DFT results

When rhombohedral Ta2Au2C (R-3m) is calculated with DFT-PBEsol, the lowest zone-center optical phonon frequency (negative if imaginary) is 61.88 cm-1.